First-principles data

Si(100)-(2×1), with one H on each dimer atom, carrying the product of Si-H* + Ru(EtCp)(dmpd) → Si-Ru(EtCp)* + Hdmpd, reaction Ru(EtCp)* + H2 → RuH* + EtCpH, 1.18 nm² supercell by r²SCAN+rVV10 (remark: other bonds change too; the reference surface relaxed to a lower form) → final-state (FS) bond length of the new Ru–H bond 1.56 Å